First-principles data

## Ni2Fe2Co2Pd [Cm], R3m order with 25% unlike pairs
GGA-PBEsol results
density ρ: 9.458 g/cm3
average nearest-neighbour interatomic distance: 2.470 Å

## FeSmGe [P4/nmm]
GGA-PBEsol results
density ρ: 8.275 g/cm3
average nearest-neighbour interatomic distance: 2.570 Å
lattice parameter a: 4.086 Å
c-axis length: 6.703 Å
mean bond length between the Ge site and its 4 nearest neighbours: 2.370 Å

## GaZnRuIr [F-43m], -2% biaxial strain in the (110) plane
r2SCAN meta-GGA results
density ρ: 13.42 g/cm3
average nearest-neighbour interatomic distance: 2.549 Å
distance from gallium to the closest atom in its first coordination shell: 2.547 Å
longest Ga bond length in the first coordination shell: 2.619 Å
strain component in the direction normal to (110): 1.700 %

## Ti2S3Te [P3m1]
r2SCAN+D3(BJ) results
density ρ: 4.213 g/cm3
average nearest-neighbour interatomic distance: 2.472 Å
lattice parameter a: 3.482 Å
c-axis length: 12.00 Å
mean bond length between the Ti site and its 6 nearest neighbours: 2.506 Å

## MoLi2K2O4 [C2/m]
GGA-PBEsol results
density ρ: 3.618 g/cm3
average nearest-neighbour interatomic distance: 2.072 Å
lattice parameter a: 11.61 Å
cell length b: 3.293 Å
c-axis length: 8.347 Å
∠(a, c) of the conventional cell: 133.5 deg

## cubic CoO [Fm-3m], +0.8% biaxial strain in the (110) plane
GGA-PBEsol results
remark: not the ground state
density ρ: 6.946 g/cm3
average nearest-neighbour interatomic distance: 2.067 Å
distance from cobalt to the closest atom in its first coordination shell: 2.067 Å
longest Co bond length in the first coordination shell: 2.096 Å
strain component in the direction normal to (110): -1.988 %
experiment: unstrained CoO (rock salt, Fm-3m): density = 6.44 g/cm³ (303 K, X-ray density)

## CdCu4Si2S7 [C2]
HSE06 hybrid DFT results
density ρ: 4.097 g/cm3
average nearest-neighbour interatomic distance: 2.210 Å
lattice parameter a: 11.63 Å
cell length b: 5.439 Å
c-axis length: 8.422 Å
∠(a, c) of the conventional cell: 100.0 deg

## Cu2IrTe6 [P-31m]
r2SCAN meta-GGA results
density ρ: 8.285 g/cm3
average nearest-neighbour interatomic distance: 2.660 Å
lattice parameter a: 6.931 Å
c-axis length: 5.227 Å
mean bond length between the Ir site and its 6 nearest neighbours: 2.642 Å

## NiCo2RuGe4 [Pm]
GGA-PBEsol results
density ρ: 8.856 g/cm3
average nearest-neighbour interatomic distance: 2.362 Å
lattice parameter a: 5.606 Å
cell length b: 3.092 Å
c-axis length: 6.145 Å
∠(a, c) of the conventional cell: 90.15 deg

## SnZr2 [P63/mmc]
r2SCAN meta-GGA results
density ρ: 7.542 g/cm3
average nearest-neighbour interatomic distance: 2.944 Å
lattice parameter a: 5.062 Å
c-axis length: 5.976 Å
shortest Sn nearest-neighbor distance: 2.923 Å

## Ti2Co2Cu2InAl [P-4m2]
r2SCAN meta-GGA results
density ρ: 7.425 g/cm3
average nearest-neighbour interatomic distance: 2.564 Å
lattice parameter a: 4.216 Å
c-axis length: 6.070 Å
mean bond length between the In site and its 8 nearest neighbours: 2.667 Å

## PdIrMnTi [P42/mmc]
r2SCAN meta-GGA results
density ρ: 11.37 g/cm3
average nearest-neighbour interatomic distance: 2.697 Å
lattice parameter a: 4.068 Å
c-axis length: 7.084 Å
mean bond length between the Pd site and its 8 nearest neighbours: 2.697 Å

## AlGaBSb3 [Cc], P1 order with 71% unlike pairs
HSE06 hybrid DFT results
density ρ: 5.268 g/cm3
average nearest-neighbour interatomic distance: 2.409 Å
lattice parameter a: 7.142 Å
cell length b: 12.46 Å
c-axis length: 7.081 Å
∠(a, c) of the conventional cell: 108.9 deg

## Al2CoPd6 [Fmmm]
r2SCAN meta-GGA results
density ρ: 9.755 g/cm3
average nearest-neighbour interatomic distance: 2.552 Å
lattice parameter a: 4.053 Å
cell length b: 10.35 Å
c-axis length: 12.20 Å
mean bond length between the Co site and its 12 nearest neighbours: 2.663 Å

## AlCoMn [I4mm]
GGA-PBEsol results
density ρ: 6.725 g/cm3
average nearest-neighbour interatomic distance: 2.421 Å
lattice parameter a: 2.799 Å
c-axis length: 8.880 Å
mean bond length between the Al site and its 14 nearest neighbours: 2.649 Å

## Cr2Ta3 [I4/mmm]
r2SCAN meta-GGA results
density ρ: 14.00 g/cm3
average nearest-neighbour interatomic distance: 2.656 Å
lattice parameter a: 3.112 Å
c-axis length: 15.84 Å
mean distance between the Ta site and its first-shell neighbors: 2.873 Å